First-principles data

crystal; symmetry; system; theory; work function [eV]
Pd5Te(20-1) surface; C2/m, #12; outermost layer Pd, subsurface Pd and Pd; r²SCAN; 4.87
Mn13Si3(101) surface; P4mm, #99; outermost layer Mn6Si2, subsurface Mn7Si; r²SCAN; 4.40